r²SCAN predicts that a Nb-for-Ti substitution in magnesium titanium oxide (Mg2TiO4) in #55 (1 out of 4) has a unit-cell edge length a of 5.113 angstrom, a lattice parameter b of 9.633 angstrom, a unit-cell parameter c of 2.950 angstrom, a doped-site bond distance d_avg, averaged over the 6 nearest neighbours of 2.009 angstrom and a per-atom volume change ΔV/V_0 of 1.848 %.
r²SCAN predicts that an Al-for-Ga substitution in intermetallic TaPd9Ga2 in #123 (1 out of 8) has a substitutional energy of -0.58 eV.
r2SCAN+rVV10 predicts that PdTi2Ge2 in P4/mbm has a formation energy per atom of -0.64 eV/atom.
r²SCAN predicts that manganese cobalt germanide (Mn2CoGe) in #216 has a DOS within ~0.4 eV of E_F of 0.569 states/eV per atom, a spin polarization near the Fermi level of -34.67 % and a maximum site-projected spin moment of 3.794 μ_B.
HSEsol predicts that a neutral Ni-on-Nb antisite in Nb2NiSi2 in Immm (35-atom cell) has a DOS within ~0.4 eV of E_F of 0.278 states/eV per atom.
PBEsol+DMFT predicts that a neutral Li vacancy in double perovskite La2LiMoO6 (calculated in a cell of 40 atoms) has a largest paramagnetic-state d-shell local moment at long times of 0.833 μ_B and a highest instantaneous on-site magnetic moment of the d electrons of 1.631 μ_B.
PET-OMat-S (machine-learned potential) gives a neutral Ca vacancy in intermetallic CaCoGa4 in #51 (24-site supercell, all Δμ = 0 relative to the elemental phases) a defect formation enthalpy ΔH_f of 2.37 eV.
r²SCAN gives a neutral Ta vacancy (site 1 of 3) in Ta4NbVN6 in P-6 (36-atom cell) an average outward breathing displacement of the defect's nearest neighbours of 0.039 angstrom and a largest displacement of a host atom of 0.041 angstrom.
PET-MAD-S 1.6 (machine-learned potential) gives TiOsRuSi in F-43m a formation energy per atom of -0.85 eV/atom.
r2SCAN+D3(BJ)-ATM gives zinc silver selenide (Zn8AgSe9) in #160 (widely separated impurity pair) a defect–defect interaction energy (negative if attractive) of -0.130 eV.
LDA gives intermetallic MgLaZnIn2 in #119 a DOS within ~0.4 eV of E_F of 0.348 states/eV per atom.
r²SCAN predicts that Ga substituting for Si (site 2 of 2) in MgHgSi2As4 in I-4 (1 in 16) has a unit-cell edge length a of 5.901 angstrom, a unit-cell parameter c of 10.92 angstrom, a doped-site bond distance d_avg, averaged over the 4 nearest neighbours of 2.436 angstrom and a per-atom volume change ΔV/V_0 of 0.394 %.